Simulation summary

Crystal  Space group  Case  Functional  Result
orthorhombic Sc₄TaN₅  Immm  -  r2SCAN+rVV10  modulus of elasticity in shear 188 GPa; Young modulus 449 GPa
monoclinic AcTe₃(101̄) slab  P2₁/m  -  r2SCAN+rVV10  specific surface energy 0.34 J/m^2
monoclinic Rb₄AsBr₃(100) slab  P2₁  -  r2SCAN+rVV10  specific surface energy 0.15 J/m^2
tetragonal TlLa₂O₂  I4/mmm  -  r2SCAN meta-GGA  largest atomic magnetic moment 0.62 Bohr magnetons; magnetization 0.00 T; energy by which FM order is favored over the best competing order -61 meV per magnetic atom
monoclinic Nb₂CuZn₂Al  C2/m  -  r2SCAN meta-GGA  average energy of a set of vacancies 2.35 eV
orthorhombic LaYMgO₄  Pnma  -  r2SCAN meta-GGA  atomic volume 13.1 Å³/atom
rhombohedral Ba₄Pt₂HfTiO₁₂  R3m  -  r2SCAN+rVV10  atomic volume 14.1 Å³/atom
rhombohedral Ga₂TeSe  R3m  -  r2SCAN+rVV10  net magnetic moment μ 0.00 Bohr magnetons per atom
Ba2PtAu2  Cmcm  -  r2SCAN meta-GGA  formation energy -0.81 eV/atom
rhombohedral Ba₄O₃  R3̄m  -  rev-vdW-DF2  atomic volume 25.7 Å³/atom
Ir3Si  P4/mbm  (201) surface  r2SCAN meta-GGA  Ead (intact H₂O, r2SCAN) -0.65 eV
trigonal Cd₄Ti₈N₇  P3̄m1  -  GGA-PBEsol  modulus of elasticity in shear 102 GPa; Young modulus 255 GPa